## an adlayer of atomic Cl on Ni/Si-terminated NiSi(010) (axes b < a < c), 1.16 nm² cell
rev-vdW-DF2 results
work function (11.3 per nm²): 5.73 eV
mean Bader charge per adsorbate (11.3 per nm²): -0.59 e

## Pd(111) slab, initially bare, with H surface coverage of 11.4 atoms per square nanometre, lateral cell area of 0.79 nm²
RPBE//r2SCAN+rVV10 results
remark: r2SCAN+rVV10 missed its lab check on level shifts; r2SCAN+rVV10's magnetism here may be an artefact
work function: 5.19 eV
change in work function from the unmodified surface: 0.16 eV

## adlayer of iPr-amd on Al-terminated θ-CuAl2(001), 1.83 nm² cell, iPr-amd: N,N'-diisopropylacetamidinate
rev-vdW-DF2 results
work function (2.2 per nm²): 2.36 eV
mean Bader charge per adsorbate (2.2 per nm²): -1.06 e

## CH adsorbed on Al-terminated γ-TiAl(110), simulation cell of 1.37 nm² in the surface plane
rev-vdW-DF2 results
work function (0.7 per nm²): 4.18 eV
mean Bader charge per adsorbate (0.7 per nm²): -1.84 e
work function (2.2 per nm²): 3.98 eV
mean Bader charge per adsorbate (2.2 per nm²): -1.85 e
work function (4.4 per nm²): 3.66 eV
mean Bader charge per adsorbate (4.4 per nm²): -1.80 e

## pseudomorphic Ti on Re(0001), 2 monolayers
r2SCAN+rVV10 results
work function: 4.34 eV
shortest distance from the first layer to substrate Re: 2.69 Å
magnitude of the top layer's Hirshfeld spin moment per atom: 1.10 μB
top layer's d-band centre relative to the Fermi level: 1.33 eV

## Cu(111) slab, initially bare, with H surface coverage of 18.2 atoms per square nanometre, lateral cell area of 0.66 nm²
rev-vdW-DF2//r2SCAN+rVV10 results
remark: r2SCAN+rVV10 missed its lab check on level shifts
work function: 4.97 eV
change in work function from the unmodified surface: -0.09 eV

## Sr atom adsorbed on free-standing graphene containing a divacancy with 4 N-for-C substitutions around its edge, adatom at its adsorption site, supercell with 70 sheet atoms
r2SCAN+rVV10 results
work function (on the atom's side): 3.15 eV

## coherent epitaxial Ru layer on clean TiC(100), 1 ML coverage
r2SCAN+rVV10 results
work function: 3.73 eV
shortest distance from the first layer to substrate C: 1.87 Å
Bader charge per atom of the first layer: -0.19 e
magnitude of the top layer's Hirshfeld spin moment per atom: 0.00 μB
top layer's d-band centre relative to the Fermi level: -0.99 eV